According to r2SCAN+rVV10, C₂₆H₈F₂N₄S₄ (P1̄) has a C44 of 15.2 GPa, a C55 of 12.0 GPa, a C66 of 9.8 GPa, a C14 of -1.3 GPa, a C15 of -1.3 GPa and a C16 of -7.6 GPa.
According to DFT-r2SCAN, Sc₆Zn₅Ge (Cmmm) has a C44 of 69.8 GPa, a C55 of 77.0 GPa and a C66 of 25.0 GPa.
According to DFT-r2SCAN, yavapaiite-type BaGe(PO₄)₂ (C2/m) has a C11 of 125 GPa, a C12 of 68.3 GPa, a C13 of 26.2 GPa, a C22 of 270 GPa, a C23 of 55.5 GPa and a C33 of 141 GPa.
At the r2SCAN+rVV10 level, HgZn₂Se₃ (Cc) shows a C44 of 19.7 GPa, a C55 of 19.3 GPa, a C66 of 26.4 GPa, a C15 of 9.1 GPa, a C25 of -8.6 GPa and a C35 of 0.4 GPa.
According to DFT-r2SCAN, ZnP₄ (P2₁/c) has a C11 of 116 GPa, a C12 of 45.6 GPa, a C13 of 36.0 GPa, a C22 of 123 GPa, a C23 of 33.4 GPa and a C33 of 137 GPa.
At the r2SCAN+rVV10 level, C₄H₁₂Cl₄N₂Pt (Cmce) shows a C44 of 4.1 GPa, a C55 of 11.1 GPa and a C66 of 1.6 GPa.
According to DFT-r2SCAN, BaSr₂Si₃O₉ (P1̄) has a C45 of -0.6 GPa, a C46 of -5.7 GPa and a C56 of -3.5 GPa.
According to r2SCAN+U, BaHo₂NiO₅ (Immm) has a C44 of 63.5 GPa, a C55 of 106 GPa and a C66 of 48.2 GPa.